Relaxed structures from a DFT study of Ru substituting for Si at the coherent interface of C54 TiSi2(001) with O-terminated α-quartz SiO2(0001)

They can include metastable forms and reference structures, such as a clean host or a free molecule. Learned potentials proposed many of the starting structures, and made any amorphous part.

A periodic cell (O36RuSi52Ti19), relaxed in r2SCAN with the first 18 atoms held:
108
Lattice="7.1153 4.1324 0 -7.1577 4.1324 0 -1.769 0.4366 24.2586" pbc="T T T"
Si -3.811 5.605 0.044
Si -1.422 1.471 0.061
Si 0.935 5.606 0.055
Si -5.928 4.084 0.247
Si -1.172 4.086 0.249
Si 3.59 4.079 0.243
Si -2.284 0.858 21.632
Si -4.676 4.954 21.62
Si 0.068 4.98 21.626
O -5.15 3.595 22.317
O -0.385 3.609 22.315
O -2.787 7.751 22.315
O -2.396 1.996 22.814
O -4.781 6.104 22.794
O -0.05 6.122 22.802
Ti -5.499 3.092 24.097
Ti -0.74 3.095 24.093
Ti -3.137 7.232 24.092
Ti -0.159 0.699 2.194
Si -2.556 2.091 2.243
Si 2.207 2.091 2.242
Ti -2.563 4.826 2.197
Ti 2.196 4.825 2.189
Si -0.199 6.223 2.238
Si -4.932 3.402 2.272
Si -0.178 3.399 2.277
Si 4.585 3.402 2.275
Si -0.224 7.568 4.348
Si -0.117 2.084 4.384
Si -2.579 3.431 4.38
Si 2.187 3.434 4.359
Ti -4.925 4.819 4.382
Ti -0.175 4.834 4.38
Ti 4.592 4.83 4.385
Si -2.54 6.223 4.381
Si 2.256 6.207 4.369
Si 1.002 1.342 6.511
Ti -1.329 2.771 6.528
Ti 3.387 2.765 6.537
Si 5.841 4.15 6.499
Si -3.684 4.194 6.531
Si 1.051 4.191 6.48
Si 3.38 5.515 6.514
Si -1.374 5.554 6.501
Ti 1.025 6.909 6.471
Ti 1.045 2.797 8.563
Si -6.083 4.1 8.644
Si -1.449 4.307 8.603
Si 1.181 5.551 8.565
Si -1.313 1.27 8.679
Ti -3.552 2.755 8.68
Si 3.462 4.185 8.675
Si -3.829 5.541 8.697
Ti -1.369 6.908 8.672
Ru -0.767 2.91 10.511
Si -0.207 5.432 10.488
Si -4.926 3.284 10.639
Si 4.471 3.438 10.77
Si 1.772 2.029 10.855
Ti 2.13 4.663 10.887
Ti -2.751 4.877 10.882
Ti -7.287 4.419 10.951
Si -2.762 1.763 11.122
Si 3.139 2.818 12.604
Si -1.536 3.045 12.65
Ti -5.054 4.365 12.788
O -7.07 4.463 12.989
O 2.358 4.311 13.051
O -2.468 4.385 13.16
O -5.005 2.748 13.814
O -0.73 2.612 14.01
O -3.025 6.808 13.961
Si 2.447 5.411 14.308
Si -0.067 1.172 14.371
Si -2.39 5.423 14.473
O -5.662 5.435 14.874
O 3.937 5.417 14.93
O -0.888 5.562 14.973
O 1.505 4.819 15.497
O -0.844 0.476 15.588
O -3.286 4.761 15.638
Si 4.79 4.898 16.189
Si -4.785 4.967 16.198
Si 0.055 4.987 16.166
O -0.486 3.581 16.734
O 4.224 3.533 16.804
O -5.322 3.586 16.784
O -2.293 1.858 17.374
O 0.021 5.992 17.425
O -4.85 6.062 17.372
Si -1.379 3.042 17.977
Si 3.293 3.036 18.028
Si 0.922 7.176 18.037
O -2.342 4.175 18.597
O 2.381 4.21 18.633
O -7.152 4.177 18.651
O -0.406 2.54 19.161
O -5.191 2.553 19.198
O -2.907 6.616 19.194
Si -7.053 5.296 19.823
Si -2.303 5.254 19.808
Si 2.46 5.303 19.829
O -3.143 1.339 20.345
O -5.536 5.448 20.336
O -0.798 5.462 20.34
O -3.166 4.786 21.082
O -7.925 4.875 21.105
O 1.585 4.854 21.099

A periodic cell (O36RuSi52Ti19), relaxed in r2SCAN with the first 18 atoms held:
108
Lattice="7.1153 4.1324 0 -7.1577 4.1324 0 -1.769 0.4366 24.2586" pbc="T T T"
Si -3.811 5.605 0.044
Si -1.422 1.471 0.061
Si 0.935 5.606 0.055
Si -5.928 4.084 0.247
Si -1.172 4.086 0.249
Si 3.59 4.079 0.243
Si -2.284 0.858 21.632
Si -4.676 4.954 21.62
Si 0.068 4.98 21.626
O -5.15 3.595 22.317
O -0.385 3.609 22.315
O -2.787 7.751 22.315
O -2.396 1.996 22.814
O -4.781 6.104 22.794
O -0.05 6.122 22.802
Ti -5.499 3.092 24.097
Ti -0.74 3.095 24.093
Ti -3.137 7.232 24.092
Ti -0.164 0.691 2.194
Si -2.561 2.087 2.247
Si 2.201 2.084 2.243
Ti -2.567 4.824 2.197
Ti 2.192 4.819 2.192
Si -4.938 3.396 2.276
Si -0.181 3.396 2.279
Si 4.576 3.395 2.277
Si -0.203 6.219 2.25
Si -0.123 2.073 4.388
Si -2.58 3.431 4.363
Si 2.177 3.424 4.369
Ti -4.945 4.823 4.385
Ti -0.176 4.819 4.393
Ti 4.584 4.819 4.386
Si -2.538 6.205 4.392
Si 2.228 6.201 4.376
Si -0.237 7.568 4.366
Si 0.995 1.37 6.528
Ti -1.364 2.746 6.516
Ti 3.406 2.776 6.545
Si 1.061 4.148 6.517
Si -3.713 4.184 6.483
Si 5.825 4.184 6.526
Si -1.383 5.506 6.509
Si 3.355 5.481 6.499
Ti 1.003 6.896 6.501
Ti -3.679 2.783 8.546
Si -1.341 4.161 8.631
Si 1.005 5.494 8.629
Ti -1.37 6.88 8.637
Si -1.349 1.381 8.72
Ti 1.052 2.768 8.668
Si -6.103 4.125 8.666
Si 3.471 4.205 8.733
Si -3.752 5.49 8.655
Si -4.865 3.269 10.658
Si -0.399 3.308 10.694
Si -0.141 6.073 10.696
Ru -2.712 1.795 10.828
Si 4.649 3.434 10.844
Ti -2.594 4.781 10.809
Si -4.977 6.033 10.773
Ti -7.232 4.714 10.944
Ti 2.159 4.726 10.933
Si -1.782 2.843 12.63
Si 3.191 2.881 12.629
Ti -4.967 4.391 12.776
O -6.944 4.61 12.96
O -2.571 4.335 13.116
O 2.353 4.324 13.061
O -5.04 2.767 13.819
O -0.806 2.632 13.952
O -2.975 6.793 13.954
Si 2.431 5.438 14.316
Si -0.043 1.254 14.364
Si -2.396 5.367 14.436
O 3.926 5.434 14.923
O -0.893 5.493 14.932
O -5.674 5.552 14.94
O -0.845 0.493 15.532
O 1.508 4.825 15.505
O -3.307 4.745 15.611
Si 4.801 4.904 16.165
Si -4.789 4.991 16.209
Si 0.048 4.977 16.153
O -0.471 3.57 16.737
O 4.239 3.539 16.789
O -5.347 3.605 16.768
O -2.283 1.857 17.358
O -4.804 6.047 17.417
O -0.003 6.005 17.395
Si -1.376 3.04 17.976
Si 3.327 3.048 18.032
Si 0.908 7.178 18.02
O -7.161 4.176 18.649
O -2.337 4.18 18.588
O 2.402 4.214 18.631
O -5.202 2.547 19.175
O -0.411 2.537 19.165
O -2.867 6.638 19.198
Si -7.054 5.292 19.823
Si -2.297 5.258 19.803
Si 2.46 5.31 19.825
O -3.145 1.352 20.349
O -5.54 5.445 20.338
O -0.793 5.456 20.337
O -3.169 4.791 21.073
O -7.926 4.871 21.105
O 1.585 4.859 21.095

A periodic cell (O36RuSi52Ti19), relaxed in r2SCAN with the first 18 atoms held:
108
Lattice="7.1153 4.1324 0 -7.1577 4.1324 0 -1.769 0.4366 24.2586" pbc="T T T"
Si -3.811 5.605 0.044
Si -1.422 1.471 0.061
Si 0.935 5.606 0.055
Si -5.928 4.084 0.247
Si -1.172 4.086 0.249
Si 3.59 4.079 0.243
Si -2.284 0.858 21.632
Si -4.676 4.954 21.62
Si 0.068 4.98 21.626
O -5.15 3.595 22.317
O -0.385 3.609 22.315
O -2.787 7.751 22.315
O -2.396 1.996 22.814
O -4.781 6.104 22.794
O -0.05 6.122 22.802
Ti -5.499 3.092 24.097
Ti -0.74 3.095 24.093
Ti -3.137 7.232 24.092
Ti -0.18 0.663 2.195
Si -2.572 2.06 2.249
Si 2.186 2.052 2.242
Ti -2.581 4.791 2.196
Ti 2.177 4.793 2.189
Si -0.213 6.191 2.247
Si -4.952 3.367 2.276
Si -0.196 3.363 2.275
Si 4.563 3.367 2.273
Si -0.146 2.046 4.395
Si -2.598 3.393 4.375
Si 2.149 3.395 4.365
Ti -4.954 4.792 4.389
Ti -0.182 4.78 4.384
Ti 4.556 4.79 4.386
Si -2.545 6.162 4.376
Si 2.22 6.167 4.382
Si -0.243 7.531 4.358
Si 0.968 1.331 6.528
Ti 3.389 2.718 6.505
Si -3.743 4.115 6.51
Si 1.035 4.088 6.53
Si 5.786 4.128 6.498
Si -1.412 5.418 6.472
Si 3.317 5.422 6.523
Ti 0.976 6.848 6.5
Ti -1.398 2.681 6.556
Ti -1.397 6.796 8.531
Ti -3.71 2.714 8.621
Si -6.095 4.118 8.637
Si -3.803 5.466 8.639
Si 0.951 5.479 8.633
Ti 0.97 2.709 8.724
Si -1.367 4.118 8.67
Si 3.4 4.072 8.686
Si -1.384 1.266 8.764
Si -4.985 3.31 10.66
Ru 4.886 3.667 10.721
Si -0.215 6.21 10.727
Si 2.369 2.094 10.808
Si -0.2 3.689 10.811
Ti -2.632 4.793 10.767
Ti 2.141 4.79 10.79
Si -2.688 1.932 10.897
Ti -0.013 0.701 10.97
Si -1.557 3.099 12.542
Si 3.543 3.292 12.514
Ti -4.913 4.414 12.777
O 2.466 4.52 13.013
O -6.853 4.786 12.959
O -2.583 4.43 13.11
O -5.021 2.872 13.859
O -0.851 2.708 13.989
O -3.166 6.782 13.968
Si 2.442 5.527 14.33
Si -0.025 1.363 14.382
Si -2.446 5.424 14.45
O -0.942 5.595 14.936
O 3.914 5.497 14.976
O -5.671 5.661 14.984
O 1.46 4.888 15.449
O -0.844 0.538 15.498
O -3.316 4.777 15.636
Si 0.017 5.045 16.134
Si 4.821 4.944 16.18
Si -4.795 5.046 16.231
O -0.482 3.631 16.723
O 4.268 3.568 16.796
O -5.357 3.654 16.772
O -2.244 1.881 17.383
O -0.007 6.052 17.391
O -4.787 6.083 17.452
Si -1.357 3.087 17.98
Si 3.351 3.089 18.044
Si 0.904 7.22 18.025
O -7.166 4.221 18.642
O -2.332 4.218 18.586
O 2.422 4.265 18.615
O -5.212 2.581 19.183
O -0.385 2.588 19.167
O -2.855 6.677 19.219
Si -7.053 5.33 19.823
Si -2.296 5.286 19.811
Si 2.46 5.342 19.826
O -5.538 5.459 20.341
O -0.791 5.471 20.342
O -3.148 1.374 20.358
O -3.169 4.799 21.069
O -7.929 4.89 21.095
O 1.582 4.864 21.084

A periodic cell (O36RuSi52Ti19), relaxed in r2SCAN with the first 18 atoms held:
108
Lattice="7.1153 4.1324 0 -7.1577 4.1324 0 -1.769 0.4366 24.2586" pbc="T T T"
Si -3.811 5.605 0.044
Si -1.422 1.471 0.061
Si 0.935 5.606 0.055
Si -5.928 4.084 0.247
Si -1.172 4.086 0.249
Si 3.59 4.079 0.243
Si -2.284 0.858 21.632
Si -4.676 4.954 21.62
Si 0.068 4.98 21.626
O -5.15 3.595 22.317
O -0.385 3.609 22.315
O -2.787 7.751 22.315
O -2.396 1.996 22.814
O -4.781 6.104 22.794
O -0.05 6.122 22.802
Ti -5.499 3.092 24.097
Ti -0.74 3.095 24.093
Ti -3.137 7.232 24.092
Ti -0.146 0.724 2.198
Si -2.545 2.125 2.247
Si 2.215 2.117 2.235
Ti -2.545 4.859 2.195
Ti 2.211 4.855 2.19
Si -0.184 6.254 2.242
Si -4.916 3.433 2.272
Si -0.161 3.431 2.279
Si 4.595 3.43 2.275
Si -0.11 2.114 4.381
Si -2.561 3.479 4.368
Si 2.199 3.473 4.355
Ti -4.91 4.864 4.377
Ti -0.164 4.868 4.386
Ti 4.611 4.857 4.383
Si -2.494 6.247 4.387
Si 2.245 6.245 4.366
Si -0.209 7.604 4.372
Si 1.04 1.427 6.5
Ti -1.319 2.831 6.518
Ti 3.429 2.828 6.501
Si 1.089 4.237 6.482
Si 5.858 4.224 6.53
Si -3.664 4.269 6.504
Si -1.37 5.576 6.543
Si 3.402 5.573 6.476
Ti 1.052 6.963 6.506
Ti -3.609 2.829 8.565
Ti 1.094 2.858 8.592
Si -6.03 4.259 8.637
Si 3.452 4.252 8.609
Si 1.072 5.584 8.647
Si -1.316 1.463 8.675
Si -1.229 4.216 8.699
Si -3.712 5.64 8.692
Ti -1.279 6.964 8.705
Si -4.726 3.507 10.603
Si 4.482 3.576 10.676
Ti -0.162 0.73 10.838
Si -2.568 2.048 10.812
Si 0.113 3.581 10.788
Ti -2.463 4.967 10.8
Ti 2.291 4.958 10.845
Si 0.093 6.304 10.833
Ru -5.079 5.95 10.869
Si -1.37 3.123 12.469
Si 3.126 2.885 12.56
Ti -5.868 3.525 12.705
O 2.424 4.353 13.04
O -7.451 4.522 13.007
O -2.226 4.505 12.97
O -3.091 6.732 13.889
O -0.765 2.702 13.952
O 1.893 6.683 14.081
Si -0.144 1.272 14.378
Si 2.396 5.22 14.442
Si -2.387 5.361 14.371
O -5.728 5.413 14.808
O 3.874 5.354 15.034
O -0.937 5.572 15.021
O 1.42 4.54 15.535
O -3.343 4.642 15.455
O -0.854 0.602 15.655
Si -4.811 4.916 16.084
Si -0.019 4.903 16.185
Si 4.779 4.874 16.272
O -0.639 3.53 16.737
O -5.349 3.56 16.74
O -2.87 7.591 16.825
O -4.806 6.005 17.28
O 0.052 5.921 17.429
O -2.387 1.798 17.484
Si -1.449 2.991 18.03
Si -3.864 7.102 18.006
Si 0.935 7.138 18.011
O 2.384 4.151 18.611
O -7.142 4.125 18.654
O -2.384 4.131 18.66
O -0.406 2.499 19.154
O -2.937 6.574 19.207
O 1.955 6.645 19.154
Si -2.312 5.237 19.84
Si -7.048 5.255 19.817
Si 2.465 5.26 19.8
O -5.528 5.422 20.322
O 3.97 5.443 20.338
O -0.802 5.461 20.341
O -3.154 4.788 21.13
O 1.576 4.842 21.074
O -7.923 4.862 21.106

A periodic cell (O36RuSi52Ti19), relaxed in r2SCAN with the first 18 atoms held:
108
Lattice="7.1153 4.1324 0 -7.1577 4.1324 0 -1.769 0.4366 24.2586" pbc="T T T"
Si -3.811 5.605 0.044
Si -1.422 1.471 0.061
Si 0.935 5.606 0.055
Si -5.928 4.084 0.247
Si -1.172 4.086 0.249
Si 3.59 4.079 0.243
Si -2.284 0.858 21.632
Si -4.676 4.954 21.62
Si 0.068 4.98 21.626
O -5.15 3.595 22.317
O -0.385 3.609 22.315
O -2.787 7.751 22.315
O -2.396 1.996 22.814
O -4.781 6.104 22.794
O -0.05 6.122 22.802
Ti -5.499 3.092 24.097
Ti -0.74 3.095 24.093
Ti -3.137 7.232 24.092
Ti -0.163 0.703 2.198
Si -2.556 2.099 2.247
Si 2.202 2.095 2.244
Ti -2.563 4.832 2.198
Ti 2.197 4.831 2.191
Si -0.201 6.227 2.245
Si -4.935 3.41 2.277
Si -0.178 3.406 2.282
Si 4.58 3.403 2.275
Si -0.132 2.093 4.396
Si -2.581 3.446 4.373
Si 2.167 3.444 4.366
Ti -4.947 4.839 4.389
Ti -0.178 4.838 4.391
Ti 4.58 4.833 4.383
Si -2.53 6.211 4.388
Si 2.23 6.213 4.371
Si -0.24 7.582 4.365
Si 0.997 1.398 6.544
Ti -1.359 2.776 6.539
Ti 3.404 2.793 6.515
Si -3.71 4.205 6.49
Si 1.057 4.18 6.522
Si 5.827 4.202 6.516
Si -1.384 5.524 6.518
Si 3.35 5.513 6.496
Ti 1.011 6.929 6.488
Ti -3.651 2.799 8.588
Si 3.46 4.198 8.635
Si -3.741 5.557 8.643
Si 1.033 5.597 8.63
Ti -1.368 6.925 8.63
Ti 1.036 2.809 8.693
Si -6.108 4.171 8.661
Si -1.338 4.175 8.662
Si -1.364 1.422 8.753
Si 4.647 3.561 10.723
Si -0.044 6.217 10.725
Ru -4.98 3.245 10.752
Si -0.161 3.711 10.785
Ti 2.202 4.772 10.831
Ti -2.561 4.859 10.751
Si -4.974 5.973 10.764
Ti -0.103 0.67 10.934
Si -2.703 2.017 10.878
Si -1.462 3.045 12.517
Si 3.308 2.955 12.476
Ti -4.961 4.161 12.799
O 2.451 4.349 13.004
O -6.915 4.6 12.972
O -2.556 4.297 13.113
O -5.053 2.698 13.946
O -3.087 6.694 13.896
O -0.769 2.635 13.967
Si 2.456 5.343 14.338
Si -0.004 1.262 14.37
Si -2.407 5.331 14.423
O 3.947 5.36 14.937
O -0.899 5.503 14.908
O -5.633 5.558 14.934
O -0.803 0.5 15.543
O 1.489 4.711 15.474
O -3.285 4.722 15.627
Si 0.039 4.955 16.128
Si 4.84 4.878 16.182
Si -4.769 4.99 16.212
O -0.51 3.569 16.726
O -5.333 3.609 16.774
O -2.866 7.638 16.803
O -2.283 1.837 17.369
O -4.788 6.049 17.416
O 0.023 5.995 17.36
Si -1.386 3.032 17.98
Si 3.348 3.042 18.036
Si 0.913 7.171 18.011
O -7.163 4.163 18.643
O -2.346 4.167 18.602
O 2.424 4.218 18.617
O -0.402 2.53 19.153
O -2.867 6.63 19.216
O 1.908 6.671 19.174
Si -2.297 5.248 19.814
Si -7.053 5.283 19.816
Si 2.463 5.305 19.821
O -5.537 5.436 20.332
O -0.79 5.45 20.334
O -3.146 1.355 20.351
O -3.165 4.786 21.084
O -7.927 4.87 21.098
O 1.583 4.85 21.087

A periodic cell (O36RuSi52Ti19), relaxed in r2SCAN with the first 18 atoms held:
108
Lattice="7.1153 4.1324 0 -7.1577 4.1324 0 -1.769 0.4366 24.2586" pbc="T T T"
Si -3.811 5.605 0.044
Si -1.422 1.471 0.061
Si 0.935 5.606 0.055
Si -5.928 4.084 0.247
Si -1.172 4.086 0.249
Si 3.59 4.079 0.243
Si -2.284 0.858 21.632
Si -4.676 4.954 21.62
Si 0.068 4.98 21.626
O -5.15 3.595 22.317
O -0.385 3.609 22.315
O -2.787 7.751 22.315
O -2.396 1.996 22.814
O -4.781 6.104 22.794
O -0.05 6.122 22.802
Ti -5.499 3.092 24.097
Ti -0.74 3.095 24.093
Ti -3.137 7.232 24.092
Ti -0.168 0.682 2.197
Si -2.561 2.078 2.249
Si 2.198 2.073 2.245
Ti -2.569 4.813 2.198
Ti 2.191 4.813 2.194
Si -4.942 3.387 2.279
Si -0.183 3.386 2.276
Si 4.573 3.384 2.275
Si -0.204 6.208 2.251
Si -0.127 2.067 4.391
Si -2.579 3.415 4.365
Si 2.17 3.419 4.366
Ti -4.941 4.814 4.391
Ti -0.175 4.807 4.389
Ti 4.579 4.808 4.385
Si -2.528 6.189 4.384
Si 2.231 6.192 4.388
Si -0.226 7.549 4.368
Si 0.996 1.362 6.526
Ti -1.361 2.738 6.528
Ti 3.406 2.751 6.516
Si -3.706 4.142 6.485
Si 1.057 4.138 6.517
Si 5.808 4.165 6.506
Si 3.359 5.45 6.515
Si -1.388 5.481 6.506
Ti 1.002 6.884 6.524
Ti -3.748 2.747 8.573
Si -3.741 5.465 8.641
Ti -1.339 6.884 8.607
Si -1.293 1.337 8.686
Ti 1.046 2.759 8.677
Si 3.457 4.122 8.679
Si -6.099 4.158 8.69
Si -1.327 4.162 8.655
Si 0.971 5.476 8.661
Si -2.608 2.072 10.608
Si -4.941 3.384 10.706
Si -4.763 6.158 10.708
Si -0.194 3.501 10.78
Si -0.137 6.17 10.775
Si -2.411 7.459 10.815
Ti -2.55 4.762 10.862
Ti 2.215 4.817 10.939
Ti -0.036 0.692 11.067
Ru 4.391 4.921 12.44
Si -1.406 2.74 12.666
Ti -4.748 4.641 12.869
O 2.229 4.717 12.901
O -6.676 4.809 13.05
O -2.366 4.11 13.055
O -3.582 6.109 13.593
O -4.909 3.043 13.889
O -0.578 2.727 14.112
Si -2.504 5.2 14.347
Si 2.327 5.624 14.251
Si 0.097 1.31 14.508
O 3.877 5.352 14.788
O -1.053 5.649 14.869
O -5.645 5.58 15.242
O 1.387 5.057 15.43
O -0.891 0.456 15.453
O -3.222 4.588 15.678
Si 4.768 4.917 16.09
Si -0.083 5.119 16.078
Si -4.667 4.894 16.34
O -0.496 3.688 16.697
O 4.178 3.581 16.75
O -5.263 3.508 16.858
O -2.286 1.918 17.237
O -0.127 6.104 17.358
O -4.628 5.916 17.576
Si -1.387 3.088 17.912
Si 0.872 7.162 18.047
Si -3.768 7.182 18.062
O -7.148 4.217 18.633
O -2.354 4.193 18.585
O 2.414 4.178 18.657
O -0.422 2.553 19.094
O 1.808 6.615 19.235
O -2.743 6.711 19.212
Si -7.058 5.332 19.802
Si -2.279 5.278 19.793
Si 2.442 5.273 19.852
O -0.771 5.435 20.327
O -3.163 1.358 20.36
O -5.553 5.472 20.355
O -3.173 4.82 21.053
O 1.594 4.813 21.136
O -7.935 4.902 21.081

A periodic cell (O36Si53Ti19), relaxed in r2SCAN with the first 18 atoms held:
108
Lattice="7.1153 4.1324 0 -7.1577 4.1324 0 -1.769 0.4366 24.2586" pbc="T T T"
Si -3.811 5.605 0.044
Si -1.422 1.471 0.061
Si 0.935 5.606 0.055
Si -5.928 4.084 0.247
Si -1.172 4.086 0.249
Si 3.59 4.079 0.243
Si -2.284 0.858 21.632
Si -4.676 4.954 21.62
Si 0.068 4.98 21.626
O -5.15 3.595 22.317
O -0.385 3.609 22.315
O -2.787 7.751 22.315
O -2.396 1.996 22.814
O -4.781 6.104 22.794
O -0.05 6.122 22.802
Ti -5.499 3.092 24.097
Ti -0.74 3.095 24.093
Ti -3.137 7.232 24.092
Ti -0.159 0.688 2.196
Si -2.554 2.084 2.24
Si 2.207 2.081 2.241
Ti -2.56 4.821 2.194
Ti 2.199 4.819 2.188
Si -0.193 6.214 2.246
Si -4.932 3.393 2.272
Si -0.173 3.393 2.273
Si 4.583 3.387 2.27
Si -0.106 2.07 4.382
Si -2.557 3.423 4.352
Si 2.198 3.424 4.358
Ti -4.918 4.819 4.38
Ti -0.155 4.814 4.383
Ti 4.604 4.814 4.371
Si -2.506 6.196 4.38
Si 2.249 6.199 4.373
Si -0.203 7.555 4.361
Si 1.025 1.368 6.512
Ti -1.335 2.749 6.508
Ti 3.432 2.766 6.513
Si 1.087 4.143 6.506
Si -3.673 4.163 6.463
Si 5.834 4.167 6.491
Si -1.36 5.491 6.503
Si 3.38 5.466 6.482
Ti 1.033 6.888 6.511
Ti -3.705 2.76 8.541
Si -1.279 1.339 8.646
Si -1.292 4.156 8.645
Si -3.715 5.479 8.63
Ti -1.305 6.893 8.602
Ti 1.074 2.761 8.664
Si -6.058 4.151 8.666
Si 3.471 4.167 8.676
Si 1.031 5.472 8.653
Si -2.575 2.148 10.579
Si -4.894 3.367 10.698
Si -4.764 6.151 10.714
Si -0.084 6.157 10.726
Si -0.137 3.507 10.771
Ti -2.525 4.731 10.837
Si -2.523 7.37 10.759
Ti -0.007 0.671 10.969
Ti 2.283 4.81 11.079
Si 4.739 4.863 12.355
Si -1.35 2.855 12.646
Ti -4.805 4.63 12.873
O 2.004 4.785 12.92
O -6.727 4.808 13.038
O -2.362 4.15 13.063
O -3.688 6.072 13.614
O -4.923 3.064 13.881
O -0.563 2.764 14.097
Si 2.266 5.637 14.281
Si -2.579 5.207 14.378
Si 0.044 1.318 14.504
O -1.153 5.702 14.915
O 3.728 5.413 14.959
O -5.712 5.56 15.266
O -0.978 0.496 15.435
O 1.274 5.096 15.435
O -3.284 4.568 15.698
Si 4.699 4.921 16.137
Si -0.173 5.14 16.104
Si -4.729 4.878 16.358
O -0.58 3.694 16.696
O 4.177 3.542 16.779
O -5.325 3.49 16.868
O -2.297 1.872 17.33
O -0.192 6.095 17.409
O -4.668 5.901 17.594
Si -1.412 3.077 17.943
Si 0.829 7.148 18.072
Si -3.793 7.159 18.078
O -2.38 4.176 18.624
O -7.17 4.217 18.66
O 2.399 4.17 18.664
O -0.405 2.573 19.109
O 1.788 6.607 19.247
O -2.779 6.696 19.242
Si -7.057 5.343 19.811
Si -2.288 5.272 19.814
Si 2.437 5.268 19.853
O -0.775 5.439 20.333
O -3.168 1.354 20.363
O -5.547 5.472 20.355
O -3.164 4.815 21.087
O 1.595 4.81 21.145
O -7.93 4.919 21.098

A periodic cell (O36RuSi52Ti19), relaxed in r2SCAN with the first 18 atoms held:
108
Lattice="7.1153 4.1324 0 -7.1577 4.1324 0 -1.769 0.4366 24.2586" pbc="T T T"
Si -3.811 5.605 0.044
Si -1.422 1.471 0.061
Si 0.935 5.606 0.055
Si -5.928 4.084 0.247
Si -1.172 4.086 0.249
Si 3.59 4.079 0.243
Si -2.284 0.858 21.632
Si -4.676 4.954 21.62
Si 0.068 4.98 21.626
O -5.15 3.595 22.317
O -0.385 3.609 22.315
O -2.787 7.751 22.315
O -2.396 1.996 22.814
O -4.781 6.104 22.794
O -0.05 6.122 22.802
Ti -5.499 3.092 24.097
Ti -0.74 3.095 24.093
Ti -3.137 7.232 24.092
Ti -0.172 0.675 2.197
Si -2.563 2.074 2.25
Si 2.197 2.069 2.248
Ti -2.573 4.807 2.197
Ti 2.188 4.807 2.193
Si -0.205 6.199 2.249
Si -4.944 3.385 2.278
Si -0.187 3.38 2.28
Si 4.569 3.377 2.276
Si -0.132 2.05 4.389
Si -2.583 3.409 4.373
Si 2.172 3.415 4.372
Ti -4.933 4.808 4.395
Ti -0.172 4.8 4.399
Ti 4.577 4.8 4.386
Si -2.522 6.183 4.389
Si 2.236 6.185 4.382
Si -0.232 7.543 4.364
Si 1.005 1.353 6.531
Ti -1.359 2.722 6.538
Ti 3.402 2.737 6.516
Si -3.712 4.138 6.519
Si 1.06 4.135 6.537
Si 5.831 4.15 6.493
Si -1.395 5.444 6.518
Si 3.345 5.465 6.515
Ti 1.002 6.866 6.506
Ti -3.67 2.716 8.63
Si -6.107 4.12 8.643
Si -3.744 5.49 8.632
Ti -1.345 6.857 8.623
Si -1.354 1.326 8.692
Ti 1.032 2.742 8.692
Si -1.357 4.091 8.684
Si 3.481 4.115 8.687
Si 1.042 5.536 8.677
Si -5.091 3.206 10.631
Ru -0.259 6.244 10.702
Si -2.571 1.856 10.83
Si 4.661 3.383 10.82
Si -0.156 3.769 10.782
Ti -2.642 4.731 10.793
Ti 2.218 4.723 10.804
Si -4.947 6.037 10.769
Ti -0.095 0.658 10.92
Si -1.537 3.052 12.492
Si 3.133 2.962 12.619
Ti -5.018 4.377 12.744
O -6.964 4.695 12.949
O 2.397 4.437 13.034
O -2.593 4.357 13.082
O -5.052 2.823 13.847
O -0.82 2.693 13.942
O -3.022 6.805 13.91
Si 2.422 5.489 14.327
Si -0.055 1.322 14.363
Si -2.428 5.384 14.4
O -0.927 5.526 14.91
O 3.906 5.479 14.95
O -5.691 5.609 14.95
O -0.859 0.539 15.514
O 1.473 4.848 15.476
O -3.328 4.773 15.588
Si 0.015 5.006 16.131
Si 4.795 4.932 16.171
Si -4.802 5.018 16.202
O -0.492 3.598 16.724
O -5.354 3.627 16.758
O 4.243 3.556 16.782
O -2.278 1.867 17.378
O -0.019 6.033 17.374
O -4.798 6.06 17.421
Si -1.374 3.06 17.978
Si 3.334 3.063 18.029
Si 0.901 7.195 18.009
O -7.162 4.196 18.64
O -2.338 4.196 18.59
O 2.407 4.23 18.623
O -5.213 2.554 19.165
O -0.398 2.559 19.16
O -2.863 6.654 19.199
Si -7.054 5.307 19.818
Si -2.297 5.272 19.805
Si 2.458 5.321 19.821
O -5.54 5.449 20.339
O -0.794 5.464 20.34
O -3.15 1.361 20.354
O -3.169 4.798 21.072
O -7.929 4.88 21.096
O 1.582 4.862 21.088
